Computed values

Within r2SCAN and r2SCAN+rVV10, Bi2CaMg2 [P-3m1, No. 164] is found to have an electronic permittivity of 10.8, an ionic permittivity of 5.90, a refractive index of 3.28, a birefringence of 0.079, a reflectance below the gap of 0.284 and an electronic polarisability of 27.1 Å³ per formula unit.
Within r²SCAN, Zn2In2O5 [R3m] is found to have an electronic permittivity of 4.44, an ionic permittivity of 9.55, a refractive index of 2.11, a birefringence of 0.029, a reflectance below the gap of 0.127 and an electronic polarisability of 14.8 Å³ per formula unit. Experiment gives Zn2In2O5 (phase not stated) a refractive index of 2.4 (film, approximate value).
AsCaSbSrZn [Cmc21, No. 36] was studied in r2SCAN and r2SCAN+rVV10, where its electronic permittivity equals 10.1, its ionic permittivity equals 6.31, its refractive index equals 3.18, its birefringence equals 0.093, its reflectance below the gap equals 0.272 and its electronic polarisability equals 24.5 Å³ per formula unit.
Y(CN2)F [P21/m] was studied in r²SCAN, where its electronic permittivity equals 3.81, its ionic permittivity equals 6.77, its refractive index equals 1.95, its birefringence equals 0.543, its reflectance below the gap equals 0.104 and its electronic polarisability equals 7.02 Å³ per formula unit.